Calculated properties

Q: What does r2SCAN meta-GGA give for a (10-10)-oriented surface of Mn-Ga-Sn compound Mn2Ga2Sn (space group P-3m1) (3.8 Å thick film)?
A: The computed band gap is 0.00 eV.

Task: estimate the DFT (PBEsol) result for a (001)-oriented surface of magnesium indium bromide MgInBr3 (space group Pnma) (15.1 Å thick film).
Answer: computed band gap 1.69 eV

Task: estimate the HSE06 hybrid DFT result for a (110)-oriented surface of Mg-Mn-Rh-Pt compound MgMnRhPt (space group F-43m) (4.3 Å thick film).
Answer: computed band gap 0.00 eV

Task: estimate the HSE06 hybrid DFT result for the (10-10) surface of Sc2AsTe (space group R-3m) (11.3 Å film).
Answer: computed band gap 0.00 eV

Q: What does HSEsol give for the (100) surface of TaNb6Mo2 (space group C2/m) (9.7 Å film)?
A: The computed band gap is 0.00 eV.

Task: estimate the HISS result for a (001) film of Y2O3 (about 13 Å thick, with Sc for the outermost Y).
Answer: computed band gap 5.52 eV

Q: What does PBEsol+D3(BJ) give for Ag2SnS2Te (space group Cmc2_1)?
A: The computed band gap is 0.00 eV.

Q: What does HSE06 hybrid DFT give for the Ti-Nb-Ir compound Ti4Nb4Ir (space group I4/mmm)?
A: The computed band gap is 0.00 eV.

Task: estimate the HSE06 hybrid DFT result for a (100)-oriented surface of Sr-Pd-Bi compound SrPd4Bi2 (space group P4_2/mnm) (12.3 Å thick film).
Answer: computed band gap 0.00 eV

Task: estimate the TASK result for the (0001) surface of Co3Zn2Ge2 (space group R-3m) (19.3 Å film).
Answer: computed band gap 0.00 eV

Task: estimate the WC result for Ag5Cu3 (space group I4mm).
Answer: computed band gap 0.00 eV

Task: estimate the HSE03 result for MgZnGeO4 (space group Cm).
Answer: computed band gap 2.93 eV

Q: What does HSE06 hybrid DFT give for a slab model of the (11-20) surface of Rh-Co-Pt compound RhCo3Pt (thickness of about 8 Å, with substitution of the outermost Rh by Ni)?
A: The computed band gap is 0.00 eV.

Q: What does HSE06 hybrid DFT give for LaPtRhGe2 (space group P4/nmm)?
A: The computed band gap is 0.00 eV.

Q: What does HISS give for the Ti-W compound Ti4W (space group P2_1/m)?
A: The computed band gap is 0.00 eV.

Q: What does HISS give for the (100) surface of V5Al3 (space group I4/mmm) (5.5 Å film)?
A: The computed band gap is 0.00 eV.

Task: estimate the r2SCAN meta-GGA result for Cu2InSeS2 (space group Cc).
Answer: computed band gap 0.00 eV

Q: What does DFT-LDA give for a (100)-oriented surface of lanthanum copper phosphide LaCu2P2 (space group I4/mmm) (5.8 Å thick film)?
A: The computed band gap is 0.00 eV.

Q: What does r2SCAN meta-GGA give for a (110)-oriented surface of Hf-Cu-Zn compound Hf4CuZn3 (space group P4/mmm) (6.8 Å thick film)?
A: The computed band gap is 0.00 eV.

Task: estimate the BEEF-vdW result for the (100) surface of TaRuRhGe (space group I-4m2) (6.0 Å film).
Answer: computed band gap 0.00 eV

Task: estimate the HSE06 hybrid DFT result for Mg2Zn2TeSe3 (space group Cm).
Answer: computed band gap 1.91 eV

Q: What does HSE06 hybrid DFT give for a (001)-oriented surface of Pt-Cu compound Pt2Cu (space group I4/mmm) (16.7 Å thick film)?
A: The computed band gap is 0.00 eV.

Q: What does HSE06 hybrid DFT give for the (110) surface of Pt3Ni5 (space group P4/mmm) (5.6 Å film)?
A: The computed band gap is 0.00 eV.

Task: estimate the HSE06 hybrid DFT result for the (100) surface of Ag5SF4 (space group I4/m) (7.8 Å film).
Answer: computed band gap 0.00 eV

Q: What does HSE06 hybrid DFT give for a (001)-oriented surface of Cr-Al compound CrAl2 (space group I4_1/amd) (17.3 Å thick film)?
A: The computed band gap is 0.00 eV.

Task: estimate the LDA (VWN) result for the barium iron cobalt phosphide BaFeCoP2 (space group I-4m2).
Answer: computed band gap 0.00 eV

Q: What does HSE12 give for InSbS (space group Cm)?
A: The computed band gap is 1.61 eV.

Q: What does HISS give for a (10-10)-oriented surface of W-Mo-Al compound W3Mo3Al2 (space group R32) (8.1 Å thick film)?
A: The computed band gap is 0.00 eV.

Task: estimate the r2SCAN+D3(BJ)-ATM result for a (010)-oriented surface of calcium niobium bismuth oxide CaNbBi2O8 (space group Cmmm) (10.7 Å thick film).
Answer: computed band gap 0.00 eV

Task: estimate the HSE06 hybrid DFT result for Rb2NiBr4Cl2 (space group I4/mmm).
Answer: computed band gap 0.80 eV

Q: What does r2SCANh give for ZnGeSbAs (space group I2_12_12_1)?
A: The computed band gap is 0.60 eV.

Q: What does DFT (PBEsol) give for a (100)-oriented surface of Ta-W compound Ta10W (space group C2/m) (11.7 Å thick film)?
A: The computed band gap is 0.00 eV.